First-principles data

Crystal & Space group & System & Method & Result \\
\hline
rhombohedral InGaP$_{2}$(11$\bar{2}$0) & R$\bar{3}$m, rhombohedral & 3.8 Å film & DFT-PBE & density of states within about 0.2 eV of the Fermi level 0.207 states/eV per atom \\
In2S2Se & C2 & - & PET-OMat-S (machine-learned potential) & shear modulus (Hill average) 19.07 GPa; Young's modulus (Hill average) 52.08 GPa; Poisson's ratio (Hill average) 0.365; longitudinal speed of sound in a polycrystal 4.189 km/s; transverse speed of sound in a polycrystal 1.930 km/s; elastic Debye temperature 223.9 K \\